We ran HSE06-D3(BJ)//r2SCAN+rVV10 on the reaction Zr-O-H* + Ti(OMe)4 → Zr-O-Ti(OMe)3* + MeOH (next cycle's ligand exchange; following O-H* + ZrCl4 → O-ZrCl3* + HCl and then O-ZrCl3* + H2O → O-ZrCl2(OH)* + HCl and then O-ZrCl2(OH)* + H2O → O-ZrCl(OH)2* + HCl and then O-ZrCl(OH)2* + H2O → O-Zr(OH)3* + HCl; the grafted Zr is bonded to one O and one OH of the surface) on α-cristobalite SiO₂(101) with a single-silanol density of 4.9 nm⁻² (cell area 1.63 nm²) and found that its calculated E_gap (thin slab, incl. surface states, before reaction) is 7.47 eV, its vacuum-referenced highest occupied level of the unreacted slab is -8.60 eV, its lowest unoccupied energy level of the starting slab with respect to vacuum is -1.13 eV, its calculated thin-slab band gap including surface states at the transition state is 5.63 eV, its calculated gap between the highest occupied and lowest unoccupied levels of the reacted thin slab (surface states included, any gaseous product removed) is 5.93 eV and its vacuum-aligned highest occupied eigenvalue of the slab in the final state without any gas-phase product is -7.76 eV.

We ran PBEsol ΔSCF on r2SCAN+rVV10 geometries on an O atom (bonded to Ru) of intact adsorbed RuO4 on uncovered (111) face of aluminum (at a coverage of 0.91/nm²) (remark: not checked against measurements; at best metastable, as a reacted form is lower; a charge-transfer final state, so the main line may lie higher) and found that its O 1s binding energy shift relative to O bonded to Ru in gas-phase RuO₄ (work function of the adsorbate-free surface added) is -5.34 eV.

When a Ga atom (in C2H6GaO; bonded to O and C, and to 2 O of the surface) of the adsorbed product of the step O-GaEt2* + H2O → O-GaEt(OH)* + C2H6 (earlier: GaEt3 binds at O-H and loses Et as C2H6) on hydroxylated m-HfO₂(-111) with terminal and bridging OH coverages of 2.3 and 2.3 nm⁻² (at a coverage of 0.76/nm²) is calculated with HSE06 ΔSCF on r2SCAN+rVV10 geometries (remark: not checked against measurements; the product may have lower forms), the ΔBE Ga 2p3/2 vs. isolated GaEt3 molecule (Ga bonded to 3 C) is 0.02 eV.

We ran r2SCAN on a Ga atom (bonded to 4 O; 3.45 Å from the defect) at an O vacancy holding one H (charge -1; as H on metal; the missing O was bonded to 3 Ga; nearest metals Ga at 1.8 Å, Ga at 1.8 Å, Ga at 2.6 Å, Ga at 3.4 Å and Ga at 3.5 Å) in amorphous In-Ga mixed oxide with a molar In-to-Ga ratio of 1:5 (remark: such values missed their lab check; a learned potential made the glass; metals trap two of the electrons, and in HSE06 such forms are almost never as stable as charge +1; includes a lasting rearrangement of the glass) and found that its nuclear quadrupole coupling constant C_Q of ⁷¹Ga is 28.8 MHz and its electric field gradient asymmetry parameter is 0.36.